r²SCAN gives the (101) surface of Ba2CuIrO6 (I4/m) an ionization potential of 4.27 eV.

r²SCAN+rVV10 gives the (100) facet of BiSbS3 (Pnma) an ionization potential of 5.81 eV.

r²SCAN gives the (121) facet of orthorhombic barium metaplumbate an ionization potential of 6.20 eV.

r²SCAN gives the (102) surface of Ga3AlSb4 (I-42m) an ionization potential of 4.81 eV.

r²SCAN gives the (11-20) facet of NaSr3NbO6 (R-3c) an ionization potential of 3.81 eV.

r²SCAN predicts that the (001) facet of Cs2Ag2TiS4 (P42/mcm) has an ionization potential of 2.34 eV.

DFT-LDA gives the (110) facet of Ca2InPN4 (Pmn21) an ionization potential of 3.09 eV.

r²SCAN gives the (110) facet of magnesium orthotitanate (P4122) an ionization potential of 6.24 eV.

r²SCAN predicts that the (021) surface of La8Sc7RhO24 (P-1) has an ionization potential of 4.85 eV.

r²SCAN predicts that the (011) facet of monazite-type lanthanum vanadate has an ionization potential of 7.35 eV.

r²SCAN+rVV10 gives the (010) surface of Na2CdS2 (Ibam) an ionization potential of 5.09 eV.

r²SCAN predicts that the (010) facet of CsLaZnTe3 (Cmcm) has an ionization potential of 3.36 eV.

r²SCAN predicts that the (10-11) surface of KBS2 (R-3c) has an ionization potential of 5.38 eV.

r²SCAN+rVV10 gives the (120) facet of Zn5TeSe4 (I-4) an ionization potential of 5.81 eV.

r²SCAN predicts that the (10-1) surface of SrCaMgSi2O7 (P21) has an ionization potential of 5.48 eV.

r²SCAN+rVV10 gives the (010) facet of Zn2TaN3 (Pmc21) an ionization potential of 4.89 eV.

r²SCAN+rVV10 gives the (100) facet of HgInAlS4 (I-4) an ionization potential of 6.67 eV.

r²SCAN+rVV10 gives the (11-20) facet of InAlSe3 (P61) an ionization potential of 6.07 eV.

r²SCAN gives the (011) facet of lead arsenite (P21/c) an ionization potential of 5.77 eV.

r²SCAN gives the (20-1) facet of Pr3Si2S8Br (C2/c) (remark: 4f levels left out) an ionization potential of 6.65 eV.

r²SCAN predicts that the (110) facet of tetragonal magnesium hydride has an ionization potential of 6.24 eV.

r²SCAN predicts that the (211) facet of cubic calcium metasilicate perovskite has an ionization potential of 6.70 eV.

r²SCAN gives the (100) facet of SmInS3 (Pnma) (remark: 4f levels left out) an ionization potential of 6.25 eV.

r²SCAN predicts that the (001) facet of Ca4Mn2O7 (Cmce) has an ionization potential of 4.57 eV.